Simulation summary

polar orthorhombic (Pca21) Hf0.5Zr0.5O2 with Y on 12.5% of the cation sites and Ta on 12.5% of the cation sites, stress-free, one quasi-random Hf12Zr12Y4Ta4O64 cell, single domain, axis 1 the long one and 3 along the polarization as counted from fluorite by r²SCAN (remark: not checked against measurements) → piezoelectric constant e33 -1.60 C/m², piezoelectric constant e31 -2.36 C/m², piezoelectric constant e32 -1.80 C/m², piezoelectric constant e15 -0.37 C/m², piezoelectric constant e24 0.70 C/m²
polar orthorhombic (Pca21) Hf0.5Zr0.5O2 with La on 6.25% of the cation sites and Ta on 6.25% of the cation sites, (001) film at 0% biaxial strain, one quasi-random Hf14Zr14La2Ta2O64 cell by GGA-PBEsol (remark: not checked against measurements) → lattice constant a 5.263 Å, lattice constant b 5.072 Å, lattice constant c 5.092 Å
bare monoclinic HfO2(001), C atom (in C2H5S; bonded to 2 H, C and S) of reacted EtSH (split into C2H5S (on Hf) and H (on O)), coverage 0.95 per nm² by r2SCAN ΔSCF on r2SCAN+rVV10 geometries (remark: its lab check passed, but had no case like this; the surface is metastable, as it has a lower form; other products may be lower) → core-level C 1s binding energy (from the vacuum level of the adsorbate-free surface, calibrated to one measured line) 290.40 eV
amorphous InGaZnO_x (In/Ga/Zn molar ratio 2/1/3), Zn atom (bonded to 4 O; 2.93 Å from the defect) at interstitial H (charge +1; as a hydroxyl; nearest metals Zn at 2.3 Å, Zn at 2.3 Å, Zn at 2.7 Å, Zn at 2.7 Å and Ga at 2.8 Å) by r²SCAN (remark: such values missed their lab check; a learned potential made the glass) → quadrupole coupling C_Q of ⁶⁷Zn -22.9 MHz, field-gradient asymmetry η 0.26
vapor-phase BH₃ addition to MoOCl₄ producing MoH(BH₂O)Cl₄ by PW6B95-D3(BJ)//ωB97X-D3(BJ) (remark: not checked against measurements; a species has a lower, rearranged form) → reaction enthalpy at 298 K -41.6 kJ/mol
the gas-phase dissociative ionization e⁻ + TiCp2Cl2 → TiCp2Cl⁺ + Cl + 2 e⁻ by r2SCAN-D4//ωB97X-D3(BJ) (remark: not checked against measurements) → thermochemical threshold energy at 0 K 9.97 eV
Al adatom on Al-terminated θ-CuAl2(001), ideal bulk truncation, energetically most favorable termination by r²SCAN (remark: this method missed its lab check on pure metals' adatoms) → migration barrier 0.37 eV, activation energy of diffusion, formation plus migration (stoichiometric crystal at 300 °C) 0.94 eV, migration barrier counted from the lowest metastable state on its path 0.06 eV
intermediate 2 of the aqueous SiF₃-OSi(OH)₃ + HF reaction (Si-O bond breaking, cluster model of SiO₂), 3 further explicit waters, etchant at 1 mol/L, associative path; at this point: adduct by B3LYP-D4/C-PCM → Si-O distance (bond to the leaving group) 1.711 Å
Ti on W's site in free-standing monolayer 2H-WSe2 by HSE → most stable charge with Fermi level in mid gap -1 e, highest stable charge 0.00 e, lowest stable charge -2 e
ZnO (zinc(II) oxide), La substituting for Zn (LaZn), in the q = +1 charge state by r²SCAN → distance from La to O (the 3 nearest O) 2.25 Å, stretching force constant between La and O (the 3 nearest O) 8.2 eV/Å², distance from La to O (the 4th nearest O) 2.29 Å, stretching force constant between La and O (the 4th nearest O) 6.9 eV/Å²
gas-phase reaction e + AlF → Al⁺ + F + 2e by B2GP-PLYP-D3(BJ)//ωB97X-D3(BJ) (remark: not checked against measurements) → thermochemical threshold energy at 0 K 12.77 eV
zinc blende Al0.75Sc0.25N with B on 8.33% of the cation sites, stress-free, one quasi-random Al32Sc12B4N48 cell by r²SCAN (remark: not checked against measurements) → lattice constant a 4.455 Å
gaseous [(AlMe2Cl)2]⁺, doublet, cation of: chlorodimethylaluminium dimer by ωB97X-D3(BJ) → Hirshfeld charge on each Al atom 0.52 e, least positive Hirshfeld charge on one methyl ligand -0.12 e, most positive Hirshfeld charge on one methyl ligand 0.27 e, Hirshfeld charge on each Cl atom -0.02 e, lowest Hirshfeld spin population on one Al atom 0.00, highest Hirshfeld spin population on one Al atom 0.12
Al₃Zr (zirconium trialuminide) [Pm-3m], Zr randomly substituted for Al, Al-site fraction 8%, overall site fraction 5.8/100, no phonons, direction-averaged by LDA + Kubo-Greenwood on PBEsol geometries (remark: not checked against measurements) → residual resistivity 100 μΩ cm, residual resistivity per defect concentration 17 μΩ cm per % of sites
amorphous InGaZnO_x (In/Ga/Zn molar ratio 4/2/3), In atom (bonded to 4 O at 2.01 to 2.07 Å), melt-quench model no. 3, without defects by HSE06 on r2SCAN geometries (remark: such values missed their lab check, which had only other elements; a learned potential made the glass) → quadrupole coupling C_Q of ¹¹⁵In 205 MHz
surface reaction CH₂OH_ads → HCHO_ads + H_ads on single-crystal Mo(321) by r2SCAN+rVV10//rev-vdW-DF2 (remark: not checked against measurements) → reaction energy (each species adsorbed separately) -1.37 eV
homoepitaxial Al adatom on fcc Al(110), bulk-truncated surface by r2SCAN + transition-state theory with r2SCAN vibrations (remark: this method missed its lab check; this ideal face wouldn't be stable in equilibrium) → log10 of the defect's own diffusion coefficient in cm²/s at 300 °C (along [-110]) -6.3
Si-doped antipolar orthorhombic Pbca HfO₂ with 6.25% of the cation sites occupied by Si, epitaxial constraint: polar phase (001), biaxial strain -2%, orientation of lowest energy for this phase, 1 SQS, Hf₃₀Si₂O₆₄ by GGA-PBEsol (remark: not checked against measurements) → energy relative to the polar Pca21 film -5.1 meV per formula unit
CF-adsorbed hydroxylated α-Al₂O₃ (0001) surface, 15.3 bridging OH groups/nm², coverage 0.73 × 10¹⁴ cm⁻², molecular state by RPBE-D3//r2SCAN+rVV10 (remark: not checked against measurements) → adsorption energy (negative if bound) -0.88 eV
gaseous Mn(CO), name: carbonylmanganese by ωB97X-D3(BJ) → harmonic wavenumber (mode 1 of 3 in ascending order) 22 cm-1, harmonic wavenumber (mode 2 of 3 in ascending order) 48 cm-1, harmonic wavenumber (mode 3 of 3 in ascending order) 2238 cm-1
tantalum- and nitrogen-doped HfO₂ in the nonpolar Pbcn o-phase (3.12% of cation sites and 1.56% of anion sites, respectively), zero pressure, one Hf₃₁TaO₆₃N SQS by r2SCAN+rVV10 (remark: not checked against measurements) → shortest edge of the pseudocubic cell 4.897 Å, middle edge of the pseudocubic cell 5.199 Å, longest edge of the pseudocubic cell 5.713 Å
the reaction Ta(CH3OH)N* → TaN* + CH3OH* on N-terminated ε-TaN(10-11) by harmonic transition-state theory on r2SCAN+rVV10//rev-vdW-DF2 (remark: the same calculation in rev-vdW-DF2 missed its lab check on barriers; the barrier may be far too high, as the path may not begin at the reactant's lowest pose) → log10 of the forward rate constant in s⁻¹ (200 °C) -0.4, log10 of the forward rate constant in s⁻¹ (300 °C) 1.9, log10 of the forward rate constant in s⁻¹ (400 °C) 3.5, log10 of the backward rate constant in s⁻¹ (300 °C, per site at unit coverages) 1.4
amorphous In-Zn oxide (In:Zn = 1:1), O atom (bonded to 2 In and 2 Zn; 2.47 Å from the defect) (the higher in coupling of 2 such) at interstitial H (charge -1; as H on metal; nearest metals Zn at 1.7 Å, Zn at 1.8 Å, In at 2.8 Å, Zn at 2.9 Å and Zn at 3.1 Å) by LAK on r2SCAN geometries (remark: such values missed their lab check; a learned potential made the glass; usually not the lowest form at this charge) → quadrupole coupling C_Q of ¹⁷O 3.45 MHz
Cu (copper) [Fm-3m], (111) cleavage with Al replacing Cu atoms at the fracture plane, Al coverage 4.52 atoms nm⁻² or 1 per 4 primitive 1×1 cells, no net cell charge, cleavage through a 2.06 Å interlayer gap by PBEsol on rescaled r2SCAN geometries (remark: not checked against measurements) → relaxed work of separation (both faces together) 3.11 J/m²